crystal & system & functional & remark & result \\
\hline
a Ga vacancy with added 2 H near the interface of Si3N4 on the polar faces of Al0.25Ga0.75N & 3.2 Å into the Al0.25Ga0.75N from interface 1, the metal face, (0001), of Al0.25Ga0.75N against Si3N4 & HISS & one site in one model; not checked against measurements & passivation reaction energy relative to H2 molecules, with the Fermi level at Al0.25Ga0.75N midgap (negative if exothermic) -5.29 eV \\
V_Al with added H near the a-Al2O3/a-InGaZnO4 interface & 1.8 Å into the a-Al2O3 from interface 1 & r²SCAN & one site in one model; includes a wider rearrangement of the stack; not checked against measurements & ΔE of the passivation reaction with H2 molecules as reference, E_F = midgap of a-InGaZnO4 (ΔE < 0 exothermic) -2.41 eV \\
Si vacancy with added 2 H near the interface of SiO2 on the polar faces of 4H-SiC & depth 0.7 Å in the 4H-SiC, SiO2 on Si-face (0001), interface 1 & HSE & one site in one model; the defect moves or rebonds away from this site; includes a wider rearrangement of the stack; not checked against measurements & reaction energy ΔE for passivation with H2 molecules as the atom reservoir (ΔE < 0 if exothermic, E_F at midgap in 4H-SiC) -2.27 eV \\